{"compound": "second transition state in the aqueous cleavage of the Si-O bond of Si(OH)3-OB(OH)2 (a cluster model of borosilicate glass) by two HF", "system": "3 further explicit waters, etchant at 1 mol/L, its parts already together, associative path; at this point: H transfer", "method": "B3LYP-D4/C-PCM", "Si(central)–O(leaving) bond length [Å]": 1.840, "modulus of the imaginary frequency ω_i [cm-1]": 528}
{"compound": "the gas-phase protolysis Si(CH3)3(OH) + H2O → Si(CH3)2(OH)2 + CH4", "method": "ωB97X-D3(BJ)", "r_Si–O (new bond in product 1) [Å]": 1.66, "Mayer bond order of the new Si-O bond in the first product": 1.21, "Hirshfeld partial charge on the Si atom of the first product [e]": 0.48, "interatomic distance R(H-C) of the newly created bond in the second product [Å]": 1.10, "Mayer's bond order for the new hydrogen-carbon bond in the second-listed product": 1.00}
{"compound": "second transition state for cleavage of the Si–O bond in the SiO2 cluster model Si(OH)2F-OSiH3 by HF2⁻ in water", "system": "2 further explicit waters, etchant at 1 mol/L, associative path; at this point: H transfer", "method": "B3LYP-D4/C-PCM", "remark": "the vibrations don't confirm a saddle", "Si(central)–O(leaving) bond length [Å]": 1.867}
{"compound": "first intermediate in the aqueous cleavage of the Si-O bond of Si-OH at a corner of the cube Si8O12, whose other corners bear H (a cluster model of SiO2) by HF", "system": "3 further explicit waters, etchant at 1 mol/L, associative path; at this point: adduct", "method": "B3LYP-D4/C-PCM", "Si(central)–O(leaving) bond length [Å]": 1.697, "Si–F bond distance (new bond) [Å]": 1.727, "angle subtended at the central atom by the added group and the leaving group [deg]": 87}